Calculated properties

Calculations on Sb dissolved in NbC [Fm$\bar{3}$m, #225] (rich limits set by the pure elements or spontaneous vacancies, ignoring other compounds) with optB86b-vdW on r²SCAN geometries (remark: not checked against measurements; this route is in doubt) yield an equilibrium activation energy for diffusion by the interstitial mechanism, relative to its most stable site (Nb-rich limit) of 10.76 eV and an equilibrium activation energy for diffusion by the interstitial mechanism, relative to its most stable site (C-rich limit) of 10.89 eV.
With PBEsol on r²SCAN geometries, we obtain for Ge dissolved in TiB$_{2}$ [P6/mmm, #191] (rich limits set by the pure elements or spontaneous vacancies, ignoring other compounds) (remark: not checked against measurements; may not be converged with the cell's size; this route is in doubt) an equilibrium activation energy for diffusion by the interstitial mechanism, relative to its most stable site (Ti-rich limit) of 10.49 eV and an equilibrium activation energy for diffusion by the interstitial mechanism, relative to its most stable site (B-rich limit) of 9.38 eV.
With r2SCAN meta-GGA, we obtain for Cr dissolved in Ta [Im$\bar{3}$m, #229] (remark: this method missed its lab check) an equilibrium interstitial diffusion activation energy Q, measured from its lowest-energy site of 3.44 eV.
Calculations on Co dissolved in ZrC [Fm$\bar{3}$m, #225] (rich limits set by the pure elements or spontaneous vacancies, ignoring other compounds) with r2SCAN meta-GGA (remark: not checked against measurements) yield an equilibrium activation energy for diffusion by the interstitial mechanism, relative to its most stable site (Zr-rich limit) of 2.50 eV and an equilibrium activation energy for diffusion by the interstitial mechanism, relative to its most stable site (C-rich limit) of 2.01 eV.
Calculations on V dissolved in RuSi [Pm$\bar{3}$m, #221] (rich limits set by the pure elements or spontaneous vacancies, ignoring other compounds) with optB86b-vdW on r²SCAN geometries (remark: not checked against measurements; the lone guest isn't fully relaxed; this route is in doubt) yield an equilibrium activation energy for diffusion by the interstitial mechanism, relative to its most stable site (Ru-rich limit) of 6.65 eV and an equilibrium activation energy for diffusion by the interstitial mechanism, relative to its most stable site (Si-rich limit) of 6.82 eV.
Calculations on Li dissolved in VN [P$\bar{6}$m2, #187] (rich limits set by the pure elements or spontaneous vacancies, ignoring other compounds) with RPBE on r²SCAN geometries (remark: not checked against measurements; this route is in doubt) yield an equilibrium activation energy for diffusion by the interstitial mechanism, relative to its most stable site (V-rich limit) of 4.14 eV and an equilibrium activation energy for diffusion by the interstitial mechanism, relative to its most stable site (N-rich limit) of 6.09 eV.
Calculations on dissolved Co in MoSi2 [I4/mmm] (rich limits set by the pure elements or spontaneous vacancies, ignoring other compounds) with RPBE on r²SCAN geometries (remark: not checked against measurements; may not be converged with the cell's size; this route is in doubt) yield an equilibrium activation energy for diffusion by the interstitial mechanism, relative to its most stable site (Mo-rich limit) of 4.06 eV and an equilibrium activation energy for diffusion by the interstitial mechanism, relative to its most stable site (Si-rich limit) of 4.94 eV.
Calculations on Li dissolved in Hf [P6$_{3}$/mmc, #194] with RPBE on r²SCAN geometries (remark: the same calculation in r2SCAN missed its lab check) yield an equilibrium interstitial diffusion activation energy Q, measured from its lowest-energy site of 2.25 eV.
With r2SCAN meta-GGA, we obtain for Os dissolved in WN [Pm$\bar{3}$m, #221] (rich limits set by the pure elements or spontaneous vacancies, ignoring other compounds) (remark: not checked against measurements; a lower, disordered structure isn't counted; a lower resting form isn't counted; this route is in doubt) an equilibrium activation energy for diffusion by the interstitial mechanism, relative to its most stable site (W-rich limit) of 5.75 eV and an equilibrium activation energy for diffusion by the interstitial mechanism, relative to its most stable site (N-rich limit) of 6.71 eV.
With RPBE on r²SCAN geometries, we obtain for Os dissolved in TiN [Fm$\bar{3}$m, #225] (rich limits set by the pure elements or spontaneous vacancies, ignoring other compounds) (remark: not checked against measurements) an equilibrium activation energy for diffusion by the interstitial mechanism, relative to its most stable site (Ti-rich limit) of 6.50 eV and an equilibrium activation energy for diffusion by the interstitial mechanism, relative to its most stable site (N-rich limit) of 8.26 eV.
Calculations on Mg dissolved in HfC [Fm$\bar{3}$m, #225] (rich limits set by the pure elements or spontaneous vacancies, ignoring other compounds) with PBEsol on r²SCAN geometries (remark: not checked against measurements) yield an equilibrium activation energy for diffusion by the interstitial mechanism, relative to its most stable site (Hf-rich limit) of 5.54 eV and an equilibrium activation energy for diffusion by the interstitial mechanism, relative to its most stable site (C-rich limit) of 6.75 eV.
Calculations on Sb dissolved in Ta$_{4}$N$_{5}$ [I4/m, #87] (rich limits set by the pure elements or spontaneous vacancies, ignoring other compounds) with r2SCAN meta-GGA (remark: not checked against measurements; a lower, disordered structure isn't counted; a lower resting form isn't counted; this route is in doubt) yield an equilibrium activation energy for diffusion by the interstitial mechanism, relative to its most stable site (Ta-rich limit) of 5.59 eV and an equilibrium activation energy for diffusion by the interstitial mechanism, relative to its most stable site (N-rich limit) of 6.60 eV.
Calculations on Pt dissolved in MoP [P$\bar{6}$m2, #187] (rich limits set by the pure elements or spontaneous vacancies, ignoring other compounds) with optB86b-vdW on r²SCAN geometries (remark: not checked against measurements) yield an equilibrium activation energy for diffusion by the interstitial mechanism, relative to its most stable site (Mo-rich limit) of 5.74 eV and an equilibrium activation energy for diffusion by the interstitial mechanism, relative to its most stable site (P-rich limit) of 6.63 eV.
Calculations on Li dissolved in Ti [P6$_{3}$/mmc, #194] with RPBE on r²SCAN geometries (remark: the same calculation in r2SCAN missed its lab check; this route is in doubt) yield an equilibrium interstitial diffusion activation energy Q, measured from its lowest-energy site of 2.02 eV.
Calculations on Co dissolved in NiSi$_{2}$ [Fm$\bar{3}$m, #225] (rich limits set by the pure elements or spontaneous vacancies, ignoring other compounds) with r2SCAN meta-GGA (remark: not checked against measurements) yield an equilibrium activation energy for diffusion by the interstitial mechanism, relative to its most stable site (Ni-rich limit) of 4.69 eV and an equilibrium activation energy for diffusion by the interstitial mechanism, relative to its most stable site (Si-rich limit) of 5.03 eV.
Calculations on Pt dissolved in RhSi [Pnma, #62] (rich limits set by the pure elements or spontaneous vacancies, ignoring other compounds) with optB86b-vdW on r²SCAN geometries (remark: not checked against measurements) yield an equilibrium activation energy for diffusion by the interstitial mechanism, relative to its most stable site (Rh-rich limit) of 3.33 eV and an equilibrium activation energy for diffusion by the interstitial mechanism, relative to its most stable site (Si-rich limit) of 4.90 eV.
With r2SCAN meta-GGA, we obtain for dissolved Al in Pd2Si [P-62m] (rich limits set by the pure elements or spontaneous vacancies, ignoring other compounds) (remark: not checked against measurements; this route is in doubt) an equilibrium activation energy for diffusion by the interstitial mechanism, relative to its most stable site (Pd-rich limit) of 5.19 eV and an equilibrium activation energy for diffusion by the interstitial mechanism, relative to its most stable site (Si-rich limit) of 3.35 eV.
With RPBE on r²SCAN geometries, we obtain for dissolved In in Nb2N [P-31m] (rich limits set by the pure elements or spontaneous vacancies, ignoring other compounds) (remark: not checked against measurements; a lower, disordered structure isn't counted; this route is in doubt) an equilibrium activation energy for diffusion by the interstitial mechanism, relative to its most stable site (Nb-rich limit) of 6.22 eV and an equilibrium activation energy for diffusion by the interstitial mechanism, relative to its most stable site (N-rich limit) of 7.44 eV.
Calculations on dissolved Sn in ZrSi2 [Cmcm] (rich limits set by the pure elements or spontaneous vacancies, ignoring other compounds) with r2SCAN meta-GGA (remark: not checked against measurements) yield an equilibrium activation energy for diffusion by the interstitial mechanism, relative to its most stable site (Zr-rich limit) of 6.09 eV and an equilibrium activation energy for diffusion by the interstitial mechanism, relative to its most stable site (Si-rich limit) of 5.30 eV.
Calculations on Rh dissolved in ZrN [Fm$\bar{3}$m, #225] (rich limits set by the pure elements or spontaneous vacancies, ignoring other compounds) with PBEsol on r²SCAN geometries (remark: not checked against measurements) yield an equilibrium activation energy for diffusion by the interstitial mechanism, relative to its most stable site (Zr-rich limit) of 5.89 eV and an equilibrium activation energy for diffusion by the interstitial mechanism, relative to its most stable site (N-rich limit) of 7.09 eV.
Calculations on Be dissolved in MoN [Pnma, #62] (rich limits set by the pure elements or spontaneous vacancies, ignoring other compounds) with optB86b-vdW on r²SCAN geometries (remark: not checked against measurements; the perfect host can distort, which makes this less sure; this route is in doubt) yield an equilibrium activation energy for diffusion by the interstitial mechanism, relative to its most stable site (Mo-rich limit) of 4.59 eV and an equilibrium activation energy for diffusion by the interstitial mechanism, relative to its most stable site (N-rich limit) of 5.66 eV.
With r2SCAN meta-GGA, we obtain for dissolved Be in NiSi [Pnma] (rich limits set by the pure elements or spontaneous vacancies, ignoring other compounds) (remark: not checked against measurements) an equilibrium activation energy for diffusion by the interstitial mechanism, relative to its most stable site (Ni-rich limit) of 3.22 eV and an equilibrium activation energy for diffusion by the interstitial mechanism, relative to its most stable site (Si-rich limit) of 2.27 eV.
Calculations on Fe dissolved in Ta$_{2}$C [P$\bar{3}$m1, #164] (rich limits set by the pure elements or spontaneous vacancies, ignoring other compounds) with optB86b-vdW on r²SCAN geometries (remark: not checked against measurements) yield an equilibrium activation energy for diffusion by the interstitial mechanism, relative to its most stable site (Ta-rich limit) of 4.36 eV and an equilibrium activation energy for diffusion by the interstitial mechanism, relative to its most stable site (C-rich limit) of 5.35 eV.
With optB86b-vdW on r²SCAN geometries, we obtain for Be dissolved in HfN [Fm$\bar{3}$m, #225] (rich limits set by the pure elements or spontaneous vacancies, ignoring other compounds) (remark: not checked against measurements) an equilibrium activation energy for diffusion by the interstitial mechanism, relative to its most stable site (Hf-rich limit) of 5.34 eV and an equilibrium activation energy for diffusion by the interstitial mechanism, relative to its most stable site (N-rich limit) of 5.98 eV.
Calculations on Ni dissolved in IrSi [Pnma, #62] (rich limits set by the pure elements or spontaneous vacancies, ignoring other compounds) with RPBE on r²SCAN geometries (remark: not checked against measurements) yield an equilibrium activation energy for diffusion by the interstitial mechanism, relative to its most stable site (Ir-rich limit) of 2.47 eV and an equilibrium activation energy for diffusion by the interstitial mechanism, relative to its most stable site (Si-rich limit) of 3.80 eV.
Calculations on Mg dissolved in ZrB$_{2}$ [P6/mmm, #191] (rich limits set by the pure elements or spontaneous vacancies, ignoring other compounds) with optB86b-vdW on r²SCAN geometries (remark: not checked against measurements; may not be converged with the cell's size; this route is in doubt) yield an equilibrium activation energy for diffusion by the interstitial mechanism, relative to its most stable site (Zr-rich limit) of 9.57 eV and an equilibrium activation energy for diffusion by the interstitial mechanism, relative to its most stable site (B-rich limit) of 12.73 eV.
With r2SCAN meta-GGA, we obtain for Fe dissolved in Ta$_{2}$N [P$\bar{3}$1m, #162] (rich limits set by the pure elements or spontaneous vacancies, ignoring other compounds) (remark: not checked against measurements) an equilibrium activation energy for diffusion by the interstitial mechanism, relative to its most stable site (Ta-rich limit) of 4.33 eV and an equilibrium activation energy for diffusion by the interstitial mechanism, relative to its most stable site (N-rich limit) of 5.87 eV.
With r2SCAN meta-GGA, we obtain for dissolved Fe in V2N [P-31m] (rich limits set by the pure elements or spontaneous vacancies, ignoring other compounds) (remark: not checked against measurements) an equilibrium activation energy for diffusion by the interstitial mechanism, relative to its most stable site (V-rich limit) of 3.74 eV and an equilibrium activation energy for diffusion by the interstitial mechanism, relative to its most stable site (N-rich limit) of 5.38 eV.
With r2SCAN meta-GGA, we obtain for Zn dissolved in CoSi$_{2}$ [Fm$\bar{3}$m, #225] (rich limits set by the pure elements or spontaneous vacancies, ignoring other compounds) (remark: not checked against measurements) an equilibrium activation energy for diffusion by the interstitial mechanism, relative to its most stable site (Co-rich limit) of 3.64 eV and an equilibrium activation energy for diffusion by the interstitial mechanism, relative to its most stable site (Si-rich limit) of 3.61 eV.